RPBE on rescaled r²SCAN geometries predicts that the O interstitial (O<sub>i</sub>) in TaTiN<sub>2</sub> [I4<sub>1</sub>/amd, No. 141] (under 1 bar each of H2O and H2, if no compound forms) (remark: not checked against measurements; the real crystal is probably full of vacancies, unlike this ideal one) has a log10 of the equilibrium concentration of dissolved O in atoms per host atom at 100 °C of -51.5, a log10 of the equilibrium concentration of dissolved O in atoms per host atom at 400 °C of -29.7 and a log10 of the equilibrium concentration of dissolved O in atoms per host atom at 800 °C of -19.4.
RPBE on rescaled r²SCAN geometries predicts that interstitial O in NbN [P-6m2] (under 1 bar of O2, if no compound forms) (remark: not checked against measurements) has a log10 of the equilibrium concentration of dissolved O in atoms per host atom at 100 °C of -15.1, a log10 of the equilibrium concentration of dissolved O in atoms per host atom at 400 °C of -10.7 and a log10 of the equilibrium concentration of dissolved O in atoms per host atom at 800 °C of -8.7.
r2SCAN gives interstitial O in Ta5N6 [P63/mcm] (under 1 bar of O2, if no compound forms) (remark: not checked against measurements; the real crystal is probably full of vacancies, unlike this ideal one) a log10 of the equilibrium concentration of dissolved O in atoms per host atom at 100 °C of -14.8, a log10 of the equilibrium concentration of dissolved O in atoms per host atom at 400 °C of -10.5 and a log10 of the equilibrium concentration of dissolved O in atoms per host atom at 800 °C of -8.4.